Simulation summary

The recoil ejection of HfBr from the surface of reconstructed clean monoclinic HfO2(001) in which each replaced O then gave way to 2 Br, at 0.9 per nm² (outward-normal kick to the whole HfBr group incl. shared ligands, 5 Hf-O and 2 Br-Hf bonds to the surface, Hf 1.92 Å below the highest atom, 1.06 nm² cell, 0 K, one trajectory, 20.49 eV recoil, departing fragment = kicked atoms plus ligands that stayed on them, minus any that broke away) was studied in r2SCAN molecular dynamics, where its kinetic energy of the leaving fragment in the normal direction, t = 14.5 fs equals 18.59 eV, its kinetic energy of the leaving fragment in the normal direction, t = 28.95 fs equals 16.21 eV, its kinetic energy of the leaving fragment in the normal direction, t = 41.56 fs equals 14.60 eV, its kinetic energy of the leaving fragment in the normal direction, t = 57.33 fs equals 13.07 eV, its kinetic energy of the leaving fragment in the normal direction, t = 76.38 fs equals 10.25 eV and its kinetic energy of the leaving fragment in the normal direction, t = 94.59 fs equals 7.55 eV.